ωB97X-D3(BJ) predicts that the gas-phase protolysis CrO2Cl2 + CH3OH → CrO2(CH3O)Cl + HCl has a r(Cr–Cl) of the reacting bond in the first reactant of 2.11 Å, a Mayer bond order of the reacting Cr-Cl bond in the first reactant of 1.05, a Cr partial charge in the first reactant (Hirshfeld scheme) of 0.70 e, a length of the reacting H–O bond in the second reactant of 0.96 Å and a H–O Mayer bond order in the second reactant (reacting bond) of 0.98.
hybrid DFT (HSE06) predicts that Bi(B) in c-boron monoarsenide (N↑ − N↓ equivalent to 0 μB at q = +2 and 1 μB at q = +1) (remark: such values missed their lab check) has a PL band width W(0 K) for electron capture by the +2 state of 0.12 eV and a full width at half maximum of the emission band at 0 K for hole capture at charge +1 of 0.12 eV.
r2SCAN+rVV10 predicts that the band of the wag of CH2 bonded to two C (mixed with the wag of CH2 bonded to C and N; bend of OH bonded to Si; the higher in wavenumber of 2 such; one mode per cell) at the reacting site after the step O-H* + SiMe3(NC4H8) → O-SiMe2(NC4H8)* + CH4 on α-cristobalite SiO₂(101) with a single-silanol density of 4.9 nm⁻² (lateral cell size 1.6 nm²) (remark: not checked against measurements; the product may have lower forms) has an out-of-plane IR intensity per cell of 9.5 km/mol.
DFT (r2SCAN) gives a Be(Si)-Fᵢ pair in 4H-carborundum [P6₃mc] (4H polytype, charge -1, C1 symmetry, atom: the defect's F, with 1 C and 1 Be as neighbours) a highest single-atom vibrational wavenumber with all other atoms frozen of 775 cm-1, an Einstein-oscillator wavenumber ν̃_E for one atom vibrating along its second-stiffest axis in an otherwise rigid lattice of 273 cm-1 and an Einstein wavenumber along the softest principal axis (all other atoms fixed) of 139 cm-1.